DFT results

[the study of doping limits (r2SCAN+rVV10, against HSE06's band edges)] rhombohedral Sn2K2O3: n-type doping limit below the conduction-band bottom = -0.02 eV, p-type doping limit above the valence-band top = -0.74 eV